{"compound": "BaCu2S4", "space_group": "No. 88", "method": "GGA-PBEsol", "remark": "doubtful: it relaxed to a cell whose proportions differ from the given one's by over 8%", "electronic DOS in a window of about ±0.4 eV centered on the Fermi energy [states/eV per atom]": 0.377}
{"compound": "Cu2MnSiSSe3", "space_group": "Cm", "system": "on the lattice of Cu2CdSiSSe3", "method": "TASK", "net spin moment [Bohr magnetons per atom]": 0.62}